Q: What does HSE06@PBE give for Al4Ga4NP7 [No. 8] (applied [001]–[010] shear of +3.6%)?
A: The computed direct band gap is 0.954 eV.

Task: estimate the vdW-DF-C09 result for Al3InN4 [No. 8] (ε_[010] = +1.5%, uniaxial).
Answer: computed direct band gap 2.452 eV